Crystal  Space group  System  Method  Remark  Result
[Ru(NH2OH)2(H2O)4]3+ = [Ru(NH2OH)2(OH)(H2O)3]2+ + H+ (aqueous)  -  ligand, in any protonation state: hydroxylamine  PBE0-D3(BJ)/SMD//B3LYP-D4 with 12 explicit outer waters  the same calculation in ωB97M-V/SMD missed its lab check; the method's mean absolute error on like measurements is 2.2 log units  pKa at 25 °C 0.2
clean W(110) surface  -  reaction [C2H3O2]* + Hf(MeCp)2Me(OMe) → Me* + [C2H3O2]Hf(MeCp)2(OMe)* (Hf(MeCp)2Me(OMe) = methoxo(methyl)bis(methylcyclopentadienyl)hafnium) at a full inhibitor layer of acetic acid (bound by AcOH → C2H3O2* + ½ H2; 7.4 per nm²), simulation cell cross-section 1.48 nm²  rev-vdW-DF2//r2SCAN+rVV10  not checked against measurements; from a constrained structure, not a true saddle; its electronic state is in doubt  activation barrier (from the adsorbed state) 7.26 eV
clean C54 TiSi2(001) surface  -  N atom (bonded to 2 C and Si, and to Ti of the surface) of intact adsorbed SiMe2(NMe2)2, surface concentration Γ = 0.64 nm⁻²  RPBE ΔSCF on r2SCAN+rVV10 geometries  its lab check passed, but had no case like this; the thin slab distorts; the surface is metastable, as it has a lower form; the hole is probably overscreened in this small cell  core-level N 1s binding energy (from the Fermi level, calibrated to one measured line) 399.91 eV
t-phase ZrO2 (P42/nmc) with 3.12% Ca (cation-site basis) and 1.56% compensating O vacancies (O-site basis)  -  epitaxially strained to the (001) plane of the polar phase at -2% biaxial strain, in its own lowest-energy orientation, single Zr31CaO63 SQS  DFT (LDA)  not checked against measurements  shortest edge of the pseudocubic cell 4.920 Å; middle edge of the pseudocubic cell 5.071 Å; longest edge of the pseudocubic cell 5.110 Å
MoO2Br2* + SiH3* → MoO2Br* + SiH3Br* on Mo(110)  -  -  r2SCAN+rVV10//rev-vdW-DF2  the same calculation in rev-vdW-DF2 missed its lab check; a much lower path may exist; only an estimate, as no saddle converged; further bonds break past the saddle  activation barrier from the separately adsorbed reactants 5.21 eV
c-Si  -  complex of sulfur at a substitutional site and carbon at a substitutional site (S_{Si}–C_{Si}), charge 0, atom: S with 3 Si at 2.30 to 2.31 Å, part of the defect  HSE06 ΔSCF on r2SCAN geometries  such values missed their lab check, which had only other elements; one k-point can split like atoms by about 0.3 eV; less sure, as charge may have moved towards the hole  core-level S 2p binding-energy shift (relative to S on Si's site at charge 0) 0.19 eV
Co1 Si1  P213  isolated 1.31 nm thick (100) slab, 24 atomic layers, both surfaces Co/Si-terminated and cut 0.87 Å above the next Co/Si plane, T = 300 K, transport along the higher-conductivity in-plane <100> direction  PBEsol + non-self-consistent spin-orbit coupling on rescaled r2SCAN geometries  not checked against measurements; functionals differ widely on its moments  ballistic conductance per width (Fermi level shifted by -0.2 eV) 4.67 G₀/nm; ballistic conductance per width (Fermi level shifted by -0.1 eV) 4.26 G₀/nm; ballistic conductance per width (Fermi level shifted by +0.1 eV) 4.84 G₀/nm; ballistic conductance per width (Fermi level shifted by +0.2 eV) 4.24 G₀/nm
Ga vacancy near the interface of Al2O3 on GaN(0001)  -  4.2 Å into the GaN from interface 2, the N face, (000-1), of GaN against Al2O3, at a site bonded to 4 N, Fermi level at the VBM of GaN, against α-Ga  DFT-r2SCAN  one site in one model; a broken-symmetry spin state; not checked against measurements  formation energy (charge +1) 7.37 eV
(CH3)3CN-covered Si-terminated NbSi2(10-12)  -  cell cross-section 2.05 nm^2  r2SCAN+rVV10//rev-vdW-DF2  not checked against measurements; lies above a mixture of thinner and denser layers in rev-vdW-DF2  mean formation energy per adsorbate (3.4 per nm², against CH4(g), NH3(g) and H2(g)) 2.36 eV
a-Si3N4 with 4.3 NH2/nm² and 4.3 NH/nm²  -  reaction N-H* + HfCl4 → N-HfCl3* + HCl at a full inhibitor layer of methanesulfonic acid (bound by MeSO3H + NH2* → CH3SO3* + NH3; 3.4 per nm²), less one molecule per cell,, cell footprint 1.16 nm², gas pressure set to 10 Pa  transition-state theory on optB88-vdW//r2SCAN+rVV10  not checked against measurements; an unconfirmed saddle; its edge-sharing tetrahedra may be unusually reactive; one patch of a glass that a learned potential made; the slab has a lower form; with estimated vibrations  log10 of the net rate per site in s⁻¹, ignoring competing reactions (150 °C) -1.6; log10 of the net rate per site in s⁻¹, ignoring competing reactions (250 °C) -0.5; log10 of the net rate per site in s⁻¹, ignoring competing reactions (350 °C) -0.6
amorphous oxide with a metal composition of In:Ga:Zn = 1:1:4  -  Zn atom (bonded to 4 O at 1.96 to 2.05 Å), sample 3, generated by quenching, no defect introduced  HSE06 on r2SCAN geometries  such values missed their lab check; a learned potential made the glass  quadrupole coupling C_Q of ⁶⁷Zn 20.0 MHz
amorphous indium-zinc oxide (1:1 In:Zn)  -  O atom (bonded to 1 In and 3 Zn; 3.17 Å from the defect) at an O vacancy (charge 0; the missing O was bonded to 3 In and 1 Zn; nearest metals Zn at 1.9 Å, In at 2.1 Å, In at 2.2 Å, In at 2.7 Å and Zn at 3.3 Å)  DFT-r2SCAN  such values missed their lab check; a learned potential made the glass; the structure isn't a minimum in HSE06; it may ionize in a larger cell  quadrupole coupling C_Q of ¹⁷O -1.77 MHz; field-gradient asymmetry η 0.50
an extra Mo atom in hydrogenated amorphous silicon, with 10% H  -  charge +2, Fermi level at mid-gap, mean over cells' lowest sites  r2SCAN+rVV10 on r2SCAN geometries  not checked against measurements; a learned potential made the glass; charge or spin leaves the guest in some cells; the glass settled further in some cells  solution energy (against bulk Mo) 1.01 eV; solution energy (against a free Mo atom) -4.98 eV
vacancy-compensated Ga-doped Pca2₁ HfO2, Ga on 18.8% of cation sites and vacancies on 4.69% of O sites  -  unstressed, disorder represented by a single Hf26Ga6O61 quasirandom cell  DFT (LDA)  -  mean static permittivity (at fixed strain) 21.5; static permittivity along the long axis a (at fixed strain) 19.8; static permittivity along b (at fixed strain) 22.9; static permittivity along the polar axis c (at fixed strain) 21.8
[Co(C2H7NO)(OH)(H2O)3]+ (solvent: water)  -  octahedral, quartet, ligand bound by 1 alcohol OH and 1 amine N, protonated at coordinated alcohol O; ligand, in any protonation state: ethanolamine  B3LYP-D4/C-PCM with no outer waters  -  O-H bond length of the most positive H 0.971 Å; zero-point energy 487.9 kJ/mol; coordination number of Co 6
bare Ir(111)  -  O atom (bonded to Ru, and to Ir of the surface; one of 3 alike) of intact adsorbed RuO4, coverage 0.98 per nm²  PBEsol ΔSCF on r2SCAN+rVV10 geometries  not checked against measurements; at best metastable, as a reacted form is lower  core-level O 1s binding-energy shift (relative to O bonded to Ru in gaseous RuO4, after adding the adsorbate-free surface's work function) -4.35 eV